DFT results

At the r2SCAN+rVV10 level, vacancy-compensated Sr-doped Pca2₁ Hf0.5Zr0.5O2, Sr on 3.12% of cation sites and vacancies on 1.56% of O sites ((111) epitaxial film, +2% biaxial strain, alloy modeled by one Zr16Hf15SrO63 SQS) shows an average volume per cation of 34.53 Å³, an avg. polar displacement of anions vs. ideal fluorite lattice sites of 0.260 Å and a (σ_xx + σ_yy)/2 with z along the plane normal, tensile positive of 6.3 GPa. According to r2SCAN+rVV10, vacancy-compensated Bi-doped Pca2₁ HfO2, Bi on 12.5% of cation sites and vacancies on 3.12% of O sites (σ = 0, single SQS configuration, Hf28Bi4O62) has an average volume per cation of 34.38 Å³ and an avg. polar displacement of anions vs. ideal fluorite lattice sites of 0.248 Å. At the r2SCAN+rVV10 level, polar orthorhombic (Pca21) ZrO2 with La on 3.12% of the cation sites, Ga on 3.12% of the cation sites and compensating vacancies on 1.56% of the O sites (stress-free, one quasi-random Zr30LaGaO63 cell, uniform polarization reversal through the tetragonal structure) shows a V/N_cation at the transition state of 34.28 Å³ and a calculated E_gap (at the transition state) of 4.0 eV. At the r2SCAN+rVV10 level, wurtzite Al0.67Sc0.33N with Ga on 8.33% of the cation sites (stress-free, one quasi-random Al28Sc16Ga4N48 cell, lowest unconstrained path found for polarization reversal in 48 formula units) shows a V/N_cation at the transition state of 23.41 Å³, a c/a ratio at the saddle point of 1.517 and a calculated E_gap (at the transition state) of 3.2 eV. According to r2SCAN+rVV10, vacancy-compensated Sr-doped Pca2₁ HfO2, Sr on 6.25% of cation sites and vacancies on 3.12% of O sites ((111) epitaxial film, -2% biaxial strain, alloy modeled by one Hf30Sr2O62 SQS) has an average volume per cation of 33.00 Å³, an avg. polar displacement of anions vs. ideal fluorite lattice sites of 0.279 Å and a (σ_xx + σ_yy)/2 with z along the plane normal, tensile positive of -7.5 GPa. According to r2SCAN+rVV10, polar orthorhombic Hf0.5Zr0.5O2 with Ge substituting for 6.25% of the cations (on a (001) polar-phase template at +1% epitaxial strain, in its own energetically favored orientation, one Hf15Zr15Ge2O64 quasirandom configuration) has an average volume per cation of 33.74 Å³ and a (σ_xx + σ_yy)/2 with z along the plane normal, tensile positive of 2.1 GPa. At the r2SCAN+rVV10 level, polar orthorhombic ZrO2 doped with 12.5% Ce (cation-site basis), dopant-ordered by filling adjacent cation planes perpendicular to the Pca2_1 c axis in turn (zero stress, Zr28Ce4O64 supercell, homogeneous switching with the polar and spacer layers exchanging roles) shows a V/N_cation at the transition state of 34.81 Å³ and a calculated E_gap (at the transition state) of 2.4 eV. At the r2SCAN+rVV10 level, tetragonal (P42/nmc) ZrO2 with Y on 6.25% of the cation sites and Nb on 6.25% of the cation sites (clamped to the polar phase's (001) plane at 0% biaxial strain, in its own lowest orientation, one quasi-random Zr28Y2Nb2O64 cell) shows an average volume per cation of 34.02 Å³ and a (σ_xx + σ_yy)/2 with z along the plane normal, tensile positive of 0.6 GPa. At the r2SCAN+rVV10 level, wurtzite-type GaN with strontium substituted on 8.33% and zirconium on 8.33% of the cation sites (cell relaxed to zero stress, single Ga40Sr4Zr4N48 SQS, lowest-energy polarization inversion path found with no imposed uniformity, 48 f.u.) shows a V/N_cation at the transition state of 25.01 Å³, a c/a ratio at the saddle point of 1.612 and a calculated E_gap (at the transition state) of 1.8 eV. At the r2SCAN+rVV10 level, polar orthorhombic (Pca21) ZrO2 with Ti on 6.25% of the cation sites ((111) film at 0% biaxial strain, one quasi-random Zr30Ti2O64 cell, uniform polarization reversal through the tetragonal structure) shows a V/N_cation at the transition state of 33.79 Å³ and a calculated E_gap (at the transition state) of 3.6 eV. At the r2SCAN+rVV10 level, dysprosium-doped AlN, hexagonal BN-like polymorph with planarity enforced, 4.17% cation-site doping (σ = 0, single SQS configuration, Al46Dy2N48) shows an average volume per cation of 20.01 Å³ and a c/a of 1.264. At the r2SCAN+rVV10 level, wurtzite Al0.67Sc0.33N with B on 8.33% of the cation sites ((0001) film at -2% biaxial strain, one quasi-random Al28Sc16B4N48 cell) shows an average volume per cation of 22.07 Å³, a c/a of 1.585, a ⟨u⟩ of 0.3935 and a (σ_xx + σ_yy)/2 with z along the plane normal, tensile positive of -6.3 GPa. At the r2SCAN+rVV10 level, Ce:Hf0.5Zr0.5O2 in the non-polar Pbcn phase, 6.25% Ce on cation sites (on a (111) polar-phase template at +2% epitaxial strain, in its own energetically favored orientation, one Hf15Zr15Ce2O64 quasirandom configuration) shows an average volume per cation of 36.49 Å³ and a (σ_xx + σ_yy)/2 with z along the plane normal, tensile positive of 3.5 GPa. At the r2SCAN+rVV10 level, ZrO2 in the tetragonal P42/nmc structure with Al replacing 6.25% of the cations, charge-balanced by vacancies on 1.56% of the O sites (on a (111) polar-phase template at +3% epitaxial strain, in its own energetically favored orientation, one Zr30Al2O63 quasirandom configuration) (remark: the tetragonal cell is distorted, and is tetragonal only on average) shows an average volume per cation of 34.27 Å³ and a (σ_xx + σ_yy)/2 with z along the plane normal, tensile positive of 3.9 GPa. According to r2SCAN+rVV10, wurtzite GaN with La on 16.7% of the cation sites ((0001) film at +3% biaxial strain, one quasi-random Ga40La8N48 cell, lowest unconstrained path found for polarization reversal in 48 formula units) has a V/N_cation at the transition state of 26.77 Å³, a c/a ratio at the saddle point of 1.556 and a calculated E_gap (at the transition state) of 1.4 eV. According to r2SCAN+rVV10, vacancy-compensated Sc-doped Pca2₁ ZrO2, Sc on 6.25% of cation sites and vacancies on 1.56% of O sites ((001) film, biaxial strain ε = -2%, one Zr30Sc2O63 quasirandom cell, lowest-lying unconstrained +P to −P path found, 32 f.u.) has a V/N_cation at the transition state of 33.08 Å³ and a calculated E_gap (at the transition state) of 3.9 eV.